Computed values

ScPSe3S in P-1, triclinic, fluorine-for-selenium substitution, site 2i at 0.12 0.54 0.79 / r²SCAN+rVV10 with HSE06 band edges / zero-phonon line (ZPL) for hole capture at q = 0: 1.02 eV / reorganisation energy λ for hole capture by a centre of charge 0: 0.80 eV / average phonon energy ⟨ħω⟩ for hole trapping at a defect of charge 0: 14 meV / lower bound on the electron–phonon coupling strength (Huang–Rhys S) for hole capture at defect charge 0: 56.8 / ΔEb (classical, nonradiative hole capture, q = 0): 0.02 eV
orthorhombic silicon disulfide, self-trapped hole (STH) / r²SCAN+rVV10 (remark: no self-trapped carrier was found) / polaron stabilization energy: 0.00 eV
(013)-oriented ZnBa2S3 surface in Pnma, orthorhombic, Zn termination above Ba, from the bulk band edges / HSE06 / electron affinity (EA): 1.9 eV
(101)-oriented In2CuAgSe4 surface in I-42m, tetragonal, a half-occupied layer of Ag termination above Se / r²SCAN+rVV10 / out-of-plane displacement of outer silver atoms (positive away from the slab centre): -1.14 Å
CdMg2S3 in Fdd2, orthorhombic, cadmium-on-sulfur antisite, site 16b at 0.0 0.25 0.37, in the growth that favours it most / r²SCAN with HSE06 band edges (remark: further charges may be stable) / formation energy at the VBM for charge state +2: -0.91 eV / formation energy at the VBM for charge state +1: 1.39 eV / formation energy at the VBM for charge state 0: 4.02 eV / formation energy at the VBM for charge state -1: 7.67 eV / formation energy at the VBM for charge state -2: 11.43 eV
PrZnSbO in P4/nmm, (101) surface, ending in Sb over ZnO, from the bulk band edges / r2SCAN (remark: 4f levels left out) / ionization potential: 4.4 eV
HfBa2Se2S2 in I4/mmm, tetragonal / r²SCAN+rVV10 with HSE06 band edges (remark: only lower bounds) / p-type doping limit above the VBM: 0.08 eV / n-type doping limit (E_CBM − EF): -1.47 eV
Li4GeO4 (lithium orthogermanate) in Cmcm, orthorhombic, germanium-on-lithium antisite, site 8e at 0.16 0 0, in the growth that favours it most / r²SCAN with HSE06 band edges (remark: further charges may be stable) / defect formation energy E^f for a mid-gap Fermi level: 2.71 eV